DFT results

## magnesium copper vanadium oxide MgCuVO4 (Cmcm), Cl-on-O substitution (Cl_O) (4-fold site), 1 in 16
r2SCAN results
substitution energy: 2.72 eV